Calculated properties

At the r2SCAN+rVV10 level, S$_3$TeTl [C2/m, monoclinic] shows a CBM effective mass of 0.44 m_0.